{"formula": "ZnInGaO₄", "sg": "R3m", "case": "Si_{Ga}, ordered model, q = +1, n_def = 1×10²⁰ cm⁻³, without phonon-carrier scattering", "xc": "r2SCAN + T-matrix and Boltzmann transport", "remark": "this method missed its lab check on dopants that give free carriers; the defect's scattering is probably a little low; the real, disordered material conducts heat much less well", "average rate of phonon scattering by defects at 0.5 THz from bond-stiffness changes alone [ns⁻¹]": 0.0025}